Simulation summary

| Crystal | Symmetry | System | Theory | Remark | Result |
|---|---|---|---|---|---|
| Ag_Cu substitutional defect at the Σ5(210)[001] STGB in fcc Cu | - | boundary area 0.14 nm² per silver atom, laterally clamped tension normal to the boundary at 0 K, bicrystal with 30 sites, least width 3.6 Å, boundary spacing 12 Å, clean bicrystal length as gauge length, tension counted positive | RPBE | not fully relaxed | normal stress (at 18.75% strain) 7.8 GPa; normal stress (at 19.5% strain) 6.7 GPa; normal stress (at 21% strain) 7.7 GPa |
| Al/Al(111), single adatom at a B-type step with alternating Al and Ge edge atoms | - | - | transition-state theory on RPBE with r2SCAN+rVV10's prefactor | the same calculation in r2SCAN+rVV10 missed its lab check on barriers; the adatom is metastable, as it's lower once it enters or rearranges the surface; the added element's arrangement is assumed | rate per path of descending the step by a hop (25 °C) 4.8e+10 s⁻¹; rate per path of descending the step by a hop (100 °C) 1.1e+11 s⁻¹ |
| amorphous In-Zn oxide (In:Zn = 5:1) | - | O atom (bonded to 3 In and 1 Zn at 2.14 to 2.25 Å), defect-free, quenched sample 6 | LAK on r2SCAN geometries | such values missed their lab check; a learned potential made the glass | quadrupole coupling C_Q of ¹⁷O 2.10 MHz |
| sublimation 1/2 Al2(C5H10N)2(Me)4(s) → AlC7H16N(g) (C5H10N has SMILES [NH-]C1CCCC1) | - | crystal type: molecular, space group: P41212, formula units per primitive cell: 4 | rev-vdW-DF2 | this method missed its lab check on differences between like compounds | change in zero-point energy on sublimation -6.8 kJ/mol |
| RuTi | Pm$\bar{3}$m, No. 221 | vacancy-mediated migration of beryllium, Ru-site substitutional–vacancy pair, vacancy also on the Ru site | r²SCAN | this method missed its lab check; a structure wasn't relaxed in its final electronic state; an upper bound | activation energy of diffusion at a fixed vacancy concentration 4.15 eV |
| SiH$_{3}$ on Mo(321) with 6.3 preadsorbed I atoms per nm² | - | surface cell area 1.11 nm² | optB88-vdW//rev-vdW-DF2 | the same calculation in rev-vdW-DF2 missed its lab check on clean surfaces | formation energy (against SiH4(g) and H2(g)) -1.30 eV; change in adsorption energy from the clean surface (positive if weaker) 0.95 eV |
| slab model of the monoclinic HfO$_{2}$ (001) surface (P21/c, free-standing, 6 cation layers) | - | (2×1) slab cell, clean, 1 Al-for-Hf and 1 F-for-O substitutions per 53 Å² surface unit cell, dopants in the surface cation plane | LDA on r2SCAN+rVV10 geometries | the same calculation in r2SCAN+rVV10 missed its lab check; includes a lasting rearrangement of the host | segregation energy from the film's middle (negative if favorable) -2.028 eV per Al |
| wurtzite zinc(II) oxide | P6$_{3}$mc, No. 186 | complex of silver incorporated on the zinc sublattice and aluminum incorporated on the zinc sublattice (AgZn–AlZn), charge 0, atom: O with 1 Al at 1.74 Å, 2 Zn at 1.97 to 1.98 Å and 1 Ag at 2.37 Å, 1.7 Å from the defect | PBEsol ΔSCF on r2SCAN geometries | such values missed their lab check | core-level O 1s binding-energy shift (relative to the perfect crystal) -0.01 eV |
| rutile germania | - | gold incorporated on the germanium sublattice (AuGe), charge 0, spin 1/2, about C2h symmetry, nucleus: Ge with 6 O at 1.82 to 1.93 Å, 2.94 Å from the atom with the most spin, mean of 2 alike | r2SCAN on HSE06 geometries | the isotropic part lacks core polarization | isotropic ⁷³Ge hyperfine coupling a 6.07 MHz; axial ⁷³Ge hyperfine coupling b (A∥ = a + 2b) -0.17 MHz |
| zinc-blende gallium(III) phosphide | - | complex of tellurium incorporated on the phosphorus sublattice and a gallium monovacancy (TeP–VGa), global-minimum configuration found for each charge state | HSE06 | not checked against measurements | transition level above the valence band top at a hydrostatic volume change of -1.5% (-1/-2) 0.830 eV; transition level above the valence band top at a hydrostatic volume change of +1.5% (-1/-2) 0.866 eV; transition level above the valence band top at +2% biaxial strain in the (001) plane in the most favourable orientation (-1/-2) 0.752 eV; transition level above the valence band top at -1% strain under uniaxial stress along [110] in the most favourable orientation (-1/-2) 0.805 eV; transition level above the valence band top at +1% strain under uniaxial stress along [110] in the most favourable orientation (-1/-2) 0.839 eV |
| a-In-Ga-O (cation ratio In:Ga = 2:1) | - | Ga atom (bonded to 5 O; 3.35 Å from the defect) at an O vacancy (charge +2; the missing O was bonded to 3 In; nearest metals In at 2.3 Å, In at 2.6 Å, Ga at 2.9 Å, In at 3.3 Å and Ga at 3.4 Å) | r²SCAN | not checked against measurements; a learned potential made the glass; without the cell's charged background, about 0.2 eV higher per unit of positive charge; with the core hole its sign may differ | initial-state Ga 1s binding-energy shift (relative to its element's mean in the defect-free film) 0.13 eV; initial-state Ga 1s binding-energy shift (relative to the same atom without the defect) 0.07 eV |
| amorphous InGaZnO4 with 6.9 OH per nm² | - | reaction O-HfCl3* + H2O → O-HfCl2(OH)* + HCl (co-reactant's ligand exchange; following O-H* + HfCl4 → O-HfCl3* + HCl; the grafted Hf is bonded to one O and one OH of the surface), 1.16 nm² cell | r2SCAN+rVV10 | one patch of a glass that a learned potential made; other bonds change too; the reference surface relaxed to a lower form; the saddle may be that of another motion | zero-point correction to the activation barrier (from the adsorbed state) -0.12 eV; zero-point correction to the transition-state energy (relative to the separated reactants) 0.00 eV |
| 2×1-reconstructed clean Ge(001) | - | reaction H2O(g) → OH* + H* (dissociative adsorption; OH goes to the Ge atom and H to the Sn atom) at the two atoms of one dimer (bare Ge and bare Sn), 2.56 nm² surface cell | r2SCAN+rVV10 | - | O-Ge distance at the transition state (a bond that the reaction forms) 1.93 Å; H-Sn distance at the transition state (a bond that the reaction forms) 1.90 Å; O-H distance at the transition state (a bond that the reaction breaks) 1.48 Å; lower bound on the transition state's imaginary frequency 1159 cm-1 |
| HF$_{2}$⁻-induced Si-H bond rupture in the SiH(GeH$_{3}$)$_{2}$-H cluster of SiGe, with NH$_{4}$⁺, in water | - | associative route in 1 M pre-associated etchant with 3 extra explicit solvent waters | PBE0-D3(BJ)/SMD//B3LYP-D4 | this method missed its lab check | Gibbs energy barrier at 25 °C (largest rise from the reactants or any minimum reached first) 81.0 kJ/mol; log10 of the Eyring rate per bond in s⁻¹ (25 °C, 1 mol/L of preassociated etchant) -1.4 |
| non-crystalline In–Ga–Zn oxide with [In]:[Ga]:[Zn] = 4:1:1 | - | O atom (bonded to 2 In and 1 Zn at 1.84 to 2.06 Å), quenched structure 6, no defects | LAK on r2SCAN geometries | such values missed their lab check; a learned potential made the glass | quadrupole coupling C_Q of ¹⁷O 5.02 MHz |
| Al(EtCp)I adsorbed on Al-terminated NiAl(100) | - | - | rev-vdW-DF2 | this method missed its lab check; an adsorbate's ring lies on the surface, and has nearly left its metal | formation energy (against Al(s), CH4(g), HI(g) and H2(g)) 3.34 eV |